With r2SCAN+rVV10 on rescaled rev-vdW-DF2 geometries, we obtain for B at a subsurface interstitial site of the Si-terminated C49-TiSi2(021) surface (axes a < c < b, 1.2 B atoms/nm², most stable site up to 2.37 Å deep) (remark: the same calculation in rev-vdW-DF2 missed its lab check on pure metals; the real surface would probably be partly covered by its own adatoms; metastable, as a structure with a displaced host atom lies lower) an energy change on absorbing one boron atom from BH3 gas, leaving 3/2 H2 in the gas phase (negative if energy is released) of 0.54 eV and an energy relative to adsorbed B of 1.33 eV.

Calculations on subsurface interstitial N under the Mo/Si-terminated tetragonal MoSi2(110) surface (1.9 N atoms/nm², most stable site up to 2.15 Å deep) with rev-vdW-DF2 (remark: this method missed its lab check on pure metals; a host atom moved far off its site) yield an energy change on absorbing one nitrogen atom from NH3 gas, leaving 3/2 H2 in the gas phase (negative if energy is released) of 1.54 eV and an energy relative to adsorbed N of 1.98 eV.